RPBE//rev-vdW-DF2 run on the reaction CF3C(O)O* → CF3CO* + O* on Ir(100) (remark: not checked against measurements) finished: ΔrE for separately adsorbed species = 0.31 eV
r²SCAN+rVV10//rev-vdW-DF2 run on CH3CH2OH* → CH2CH2OH* + H* on Mo(110) already carrying 10.7 × 10¹⁴ O adatoms/cm², 1.12 nm² cell (remark: not checked against measurements; the layer rearranges into a lower form than its reference; the layer has a lower arrangement that the search missed) finished: ΔrE for separately adsorbed species = -0.09 eV